r2SCAN+rVV10 gives NiSiSe₃ [No. 12] a vibrational contribution to the free energy at 50 K of 38 meV per atom, a vibrational contribution to the free energy at 100 K of 34 meV per atom, a vibrational contribution to the free energy at 200 K of 16 meV per atom, a vibrational contribution to the free energy at 298 K of -12 meV per atom, a vibrational contribution to the free energy at 600 K of -139 meV per atom and a vibrational contribution to the free energy at 1000 K of -366 meV per atom. r²SCAN predicts that (H₃O)₂KAlF₆ [No. 205] has a vibrational contribution to the free energy at 50 K of 151 meV per atom, a vibrational contribution to the free energy at 100 K of 150 meV per atom, a vibrational contribution to the free energy at 200 K of 142 meV per atom, a vibrational contribution to the free energy at 298 K of 128 meV per atom, a vibrational contribution to the free energy at 600 K of 60 meV per atom and a vibrational contribution to the free energy at 1000 K of -74 meV per atom. r²SCAN predicts that Ca2H3Br [P-3m1] has a vibrational contribution to the free energy at 50 K of 95 meV per atom, a vibrational contribution to the free energy at 100 K of 92 meV per atom, a vibrational contribution to the free energy at 200 K of 81 meV per atom, a vibrational contribution to the free energy at 298 K of 64 meV per atom, a vibrational contribution to the free energy at 600 K of -20 meV per atom and a vibrational contribution to the free energy at 1000 K of -182 meV per atom. r2SCAN+rVV10 predicts that Ba₅SrS₆ [No. 12] has a vibrational contribution to the free energy at 50 K of 25 meV per atom, a vibrational contribution to the free energy at 100 K of 20 meV per atom, a vibrational contribution to the free energy at 200 K of -3 meV per atom, a vibrational contribution to the free energy at 298 K of -38 meV per atom, a vibrational contribution to the free energy at 600 K of -187 meV per atom and a vibrational contribution to the free energy at 1000 K of -445 meV per atom. r2SCAN+U gives MgV₄O₁₀ [No. 38] a vibrational contribution to the free energy at 50 K of 77 meV per atom, a vibrational contribution to the free energy at 100 K of 76 meV per atom, a vibrational contribution to the free energy at 200 K of 67 meV per atom, a vibrational contribution to the free energy at 298 K of 52 meV per atom, a vibrational contribution to the free energy at 600 K of -29 meV per atom and a vibrational contribution to the free energy at 1000 K of -190 meV per atom. r²SCAN predicts that Hf5ZnSb3 [P63/mcm] has a vibrational contribution to the free energy at 50 K of 24 meV per atom, a vibrational contribution to the free energy at 100 K of 19 meV per atom, a vibrational contribution to the free energy at 200 K of -4 meV per atom, a vibrational contribution to the free energy at 298 K of -39 meV per atom, a vibrational contribution to the free energy at 600 K of -189 meV per atom and a vibrational contribution to the free energy at 1000 K of -448 meV per atom. r2SCAN+U predicts that GdCrTeO₆ [No. 163] has a vibrational contribution to the free energy at 50 K of 72 meV per atom, a vibrational contribution to the free energy at 100 K of 71 meV per atom, a vibrational contribution to the free energy at 200 K of 63 meV per atom, a vibrational contribution to the free energy at 298 K of 48 meV per atom, a vibrational contribution to the free energy at 600 K of -32 meV per atom and a vibrational contribution to the free energy at 1000 K of -193 meV per atom. r²SCAN predicts that CaYO(BO₃) [No. 62] has a vibrational contribution to the free energy at 50 K of 83 meV per atom, a vibrational contribution to the free energy at 100 K of 82 meV per atom, a vibrational contribution to the free energy at 200 K of 75 meV per atom, a vibrational contribution to the free energy at 298 K of 60 meV per atom, a vibrational contribution to the free energy at 600 K of -17 meV per atom and a vibrational contribution to the free energy at 1000 K of -172 meV per atom. r²SCAN gives Y₃NbO₇ [No. 20] a vibrational contribution to the free energy at 50 K of 62 meV per atom, a vibrational contribution to the free energy at 100 K of 61 meV per atom, a vibrational contribution to the free energy at 200 K of 51 meV per atom, a vibrational contribution to the free energy at 298 K of 34 meV per atom, a vibrational contribution to the free energy at 600 K of -56 meV per atom and a vibrational contribution to the free energy at 1000 K of -231 meV per atom. r²SCAN gives Na2CaP4O12 [P4/nbm] a vibrational contribution to the free energy at 50 K of 93 meV per atom, a vibrational contribution to the free energy at 100 K of 92 meV per atom, a vibrational contribution to the free energy at 200 K of 84 meV per atom, a vibrational contribution to the free energy at 298 K of 70 meV per atom, a vibrational contribution to the free energy at 600 K of -3 meV per atom and a vibrational contribution to the free energy at 1000 K of -151 meV per atom. r²SCAN gives scheelite-type YVO₄ a vibrational contribution to the free energy at 50 K of 73 meV per atom, a vibrational contribution to the free energy at 100 K of 71 meV per atom, a vibrational contribution to the free energy at 200 K of 63 meV per atom, a vibrational contribution to the free energy at 298 K of 48 meV per atom, a vibrational contribution to the free energy at 600 K of -33 meV per atom and a vibrational contribution to the free energy at 1000 K of -195 meV per atom. r²SCAN predicts that Fe₃GaGe₂ [No. 191] has a vibrational contribution to the free energy at 50 K of 37 meV per atom, a vibrational contribution to the free energy at 100 K of 35 meV per atom, a vibrational contribution to the free energy at 200 K of 20 meV per atom, a vibrational contribution to the free energy at 298 K of -5 meV per atom, a vibrational contribution to the free energy at 600 K of -124 meV per atom and a vibrational contribution to the free energy at 1000 K of -340 meV per atom. r²SCAN predicts that K₂Sn(OH)₆ [No. 148] has a vibrational contribution to the free energy at 50 K of 160 meV per atom, a vibrational contribution to the free energy at 100 K of 159 meV per atom, a vibrational contribution to the free energy at 200 K of 150 meV per atom, a vibrational contribution to the free energy at 298 K of 136 meV per atom, a vibrational contribution to the free energy at 600 K of 65 meV per atom and a vibrational contribution to the free energy at 1000 K of -75 meV per atom. r2SCAN+rVV10 gives Sr₂CaAs₂ [No. 72] a vibrational contribution to the free energy at 50 K of 23 meV per atom, a vibrational contribution to the free energy at 100 K of 17 meV per atom, a vibrational contribution to the free energy at 200 K of -8 meV per atom, a vibrational contribution to the free energy at 298 K of -44 meV per atom, a vibrational contribution to the free energy at 600 K of -200 meV per atom and a vibrational contribution to the free energy at 1000 K of -466 meV per atom. r2SCAN+rVV10 predicts that SiSeS [No. 65] has a vibrational contribution to the free energy at 50 K of 48 meV per atom, a vibrational contribution to the free energy at 100 K of 44 meV per atom, a vibrational contribution to the free energy at 200 K of 28 meV per atom, a vibrational contribution to the free energy at 298 K of 3 meV per atom, a vibrational contribution to the free energy at 600 K of -113 meV per atom and a vibrational contribution to the free energy at 1000 K of -324 meV per atom. r²SCAN predicts that SrSbF₅ [No. 14] has a vibrational contribution to the free energy at 50 K of 42 meV per atom, a vibrational contribution to the free energy at 100 K of 38 meV per atom, a vibrational contribution to the free energy at 200 K of 20 meV per atom, a vibrational contribution to the free energy at 298 K of -7 meV per atom, a vibrational contribution to the free energy at 600 K of -131 meV per atom and a vibrational contribution to the free energy at 1000 K of -353 meV per atom.